DFT results

LaPd2Ga [R-3m] by HSE06 => lowest zone-center optical phonon frequency (negative if imaginary) 85.07 1/cm